Computed values

PBE0-D3(BJ)//ωB97X-D3(BJ) gives the gas-phase dissociation Ni(CO)2(PF3) → Ni(CO)(PF3) + CO (remark: not checked against measurements) a 0 K bond dissociation energy of 1.61 eV.